Calculated properties

Formula  Space group  Functional  DOS at the Fermi level (SOC included) [per eV per atom]  SOC-corrected cohesive energy [eV per atom]
Ir2RuFe  Pmmm  r2SCAN  0.80  5.94